Compound  Space group  Method  Remark  Bulk modulus [GPa]
Sn3S4Se2  Cm  rVV10  -  36
RuCo2Ag  P3m1, trigonal  PET-OMat-S (machine-learned potential)  -  168
LaC8  P6/mmm, hexagonal  DFT-PBEsol  -  185
SrGa2Bi  P4/mmm  DFT-PBEsol  -  42
CaLi2SiSTe3  Cm, monoclinic  DFT-PBEsol  -  24
NaLi2O9  Imm2, orthorhombic  SevenNet-0 (machine-learned potential)  doubtful: it relaxed to a cell whose proportions differ from the given one's by over 8%  30
K2SrCd2S4  C2/m, monoclinic  DFT-PBEsol  -  26
KGeSb  P3m1, trigonal  MACE-MPA-0 (machine-learned potential)  -  28
TiRuNiAl  F-43m, cubic  optPBE-vdW  -  182
CuAg2VTe4  P-42m, tetragonal  DFT-r2SCAN  -  24
Ba2FeGa  R3m, rhombohedral  MACE-MPA-0 (machine-learned potential)  -  16
LaHgO6I  P312  DFT-PBEsol  -  116
HfTa3Rh4  Cm, monoclinic  DFT-PBEsol  -  223
chalcopyrite cadmium tin arsenide  -  DFT-PBEsol  -  55
WMo2SSe5  Cm  rVV10  -  51
CuIn2PS2  I-4m2, tetragonal  DFT-PBEsol  -  72
LuSc2Sn3O6  C2/m, monoclinic  SevenNet-l3i5 (machine-learned potential)  -  113
LaZrNi2Ge2  P-3m1, trigonal  DFT-PBEsol  -  119
ordered TaSi0.75Ge0.25S  I-42m, tetragonal  rVV10  -  121
Li2CdSnTe2Se2  Fmm2, orthorhombic  MACE-MPA-0 (machine-learned potential)  -  26
AgMgRhH6  F-43m, cubic  DFT-PBEsol  -  79
La2NiZnC  P4/mmm, tetragonal  DFT-PBEsol  -  88
Ca2PtZn  Amm2, orthorhombic  DFT-PBEsol  -  49
Hf3CN2  I4/mmm, tetragonal  SevenNet-l3i5 (machine-learned potential)  -  260
Li4OBrI  I4mm, tetragonal  DFT-PBEsol  -  28
LaAuTe2  Pnnm, orthorhombic  DFT-PBEsol  -  32
Ti3Ta3Al2C4  P3m1, trigonal  PET-MAD-S 1.6 (machine-learned potential)  -  149
LaScCN2O2  P3m1, trigonal  SevenNet-l3i5 (machine-learned potential)  -  115
SrCa2PbTeSe3  Pm, monoclinic  PET-MAD-S 1.6 (machine-learned potential)  -  46
YAuZn2Ga  I-4m2, tetragonal  DFT-r2SCAN  -  96
Ni2MnCu  C2/c  PET-OMat-S (machine-learned potential)  not the ground state  143
InScAu2Si2  P-6m2, hexagonal  DFT-HSE06  -  105